Simulation summary

Calculations on RbCu4S3 [P4/mmm] (using the KCu4S3 cell parameters) with r2SCAN (remark: doubtful) yield a bulk resistivity at room temperature of 69.1 μΩ-cm.